Crystal; Space group; System; Functional; Electron affinity [eV]
Cu2SiSe2S; No. 36; (100) surface plane, outermost layer Se, subsurface Cu, from the bulk band edges; HSE06; 3.53